First-principles data

When gaseous NOI (name: iodooxonitrogen) is calculated with G0W0@ωB97X-D3(BJ)//ωB97X-D3(BJ) (remark: not checked against measurements), the binding energy of occupied level 7, counted from the highest, with levels of like energy grouped is 21.1 eV, the binding energy of occupied level 8, counted from the highest, with levels of like energy grouped is 23.3 eV and the binding energy of occupied level 9, counted from the highest, with levels of like energy grouped is 38.8 eV. We ran G0W0@ωB97X-D3(BJ)//ωB97X-D3(BJ) on gaseous Ge(OEt) (name: ethoxogermanium) (remark: not checked against measurements) and found that its binding energy of occupied level 7, counted from the highest, with levels of like energy grouped is 13.5 eV, its binding energy of occupied level 8, counted from the highest, with levels of like energy grouped is 14.1 eV, its binding energy of occupied level 9, counted from the highest, with levels of like energy grouped is 14.6 eV, its binding energy of occupied level 10, counted from the highest, with levels of like energy grouped is 16.1 eV, its binding energy of occupied level 11, counted from the highest, with levels of like energy grouped is 17.3 eV and its binding energy of occupied level 12, counted from the highest, with levels of like energy grouped is 20.6 eV. When gaseous Cu(OMe) (name: methoxocopper) is calculated with G0W0@ωB97X-D3(BJ)//ωB97X-D3(BJ) (remark: not checked against measurements), the binding energy of occupied level 7, counted from the highest, with levels of like energy grouped is 14.6 eV, the binding energy of occupied level 8, counted from the highest, with levels of like energy grouped is 20.9 eV and the binding energy of occupied level 9, counted from the highest, with levels of like energy grouped is 28.8 eV. We ran G0W0@ωB97X-D3(BJ)//ωB97X-D3(BJ) on gaseous Ru(dmbd)(CO)2 (name: dicarbonyl(2,3-dimethylbutadiene)ruthenium) (remark: not checked against measurements) and found that its binding energy of occupied level 7, counted from the highest, with levels of like energy grouped is 13.4 eV, its binding energy of occupied level 8, counted from the highest, with levels of like energy grouped is 13.9 eV, its binding energy of occupied level 9, counted from the highest, with levels of like energy grouped is 14.5 eV, its binding energy of occupied level 10, counted from the highest, with levels of like energy grouped is 14.8 eV, its binding energy of occupied level 11, counted from the highest, with levels of like energy grouped is 15.0 eV and its binding energy of occupied level 12, counted from the highest, with levels of like energy grouped is 15.1 eV.